When the (30-32) twin boundary in WC-type TaN is calculated with RPBE (remark: not checked against measurements; a lower structure may exist), the grain boundary energy is 2.081 J/m².
We ran HSE on fluorine incorporated in place of oxygen in an amorphous In-Ga-O network (In-to-Ga ratio of 2 to 1) (first shell of the O site before the defect is introduced: Ga at 1.81 Å, In at 2.14 and 2.28 Å) (remark: a learned potential made the glass; not checked against measurements; one site in one model) and found that its reaction energy of filling the O vacancy (negative if favourable) (from ½F2, charge 0 when empty and +1 when filled, Fermi level at the conduction band minimum) is -4.78 eV and its reaction energy of filling the O vacancy (negative if favourable) (from ½F2, charge +2 when empty and +1 when filled, Fermi level at the conduction band minimum) is -3.91 eV.